{"compound": "Y4Rh7Ge6", "space_group": "Im-3m, no. 229", "method": "r²SCAN", "formation enthalpy [eV atom⁻¹]": -1.00}
{"compound": "KNaIrO4", "space_group": "C2/c", "method": "r2SCAN+rVV10", "formation enthalpy [eV atom⁻¹]": -1.27}
{"compound": "La2Rh2Cd", "space_group": "P4/mbm", "method": "r²SCAN", "formation enthalpy [eV atom⁻¹]": -0.67}
{"compound": "Cu3S2", "space_group": "F-43m, no. 216", "method": "r²SCAN", "formation enthalpy [eV atom⁻¹]": -0.25}
{"compound": "BaSrTiReO6", "space_group": "P4/nmm, no. 129", "method": "r²SCAN", "formation enthalpy [eV atom⁻¹]": -2.88}
{"compound": "Li2IrSi3", "space_group": "P6_3/mmc, no. 194", "method": "GGA-PBE", "formation enthalpy [eV atom⁻¹]": -0.48}
{"compound": "Y3Ge2", "space_group": "P4/mbm, no. 127", "method": "r²SCAN", "formation enthalpy [eV atom⁻¹]": -0.89}
{"compound": "Re3SbTe3", "space_group": "P-1, no. 2", "method": "r2SCAN+rVV10", "formation enthalpy [eV atom⁻¹]": -0.04}